Nb2Se7Ta2Te, isolated sheet by r²SCAN (remark: doubtful) => work function Φ 4.93 eV
Ga2SeTe2, isolated sheet, in the unit cell of Sb2SeTe2 by LDA (remark: doubtful) => work function Φ 6.00 eV